DFT results

crystal, case, functional, remark, result
Ir thermal ALD on Ir(111) with IrH(PF3)4 as the precursor and N2O as the co-reactant, "doses: 10 Pa for 2 s then 100 Pa for 10 s, with 5 s purges", a mean-field microkinetic model on r2SCAN+rVV10//rev-vdW-DF2 (worse than guessing on published processes), this model missed its lab check, "minimum temperature of the ALD window, scanned from 50 to 400 °C 50 °C; maximum ALD window temperature in a 50–400 °C scan 400 °C"
"thermal ALD of Ru on Ru(0001) from Ru(cymene)(chd), then O2, then CH3OH", "doses: 10 Pa for 2 s then 100 Pa for 10 s then 100 Pa for 10 s, with 5 s purges, chd: 1,3-cyclohexadiene, cymene: p-cymene", a mean-field microkinetic model on optB88-vdW//rev-vdW-DF2 (worse than guessing on published processes), "this model missed its lab check; the model has no sink for the precursor's carbon, so any that stays limits growth", "minimum temperature of the ALD window, scanned from 50 to 400 °C 175 °C"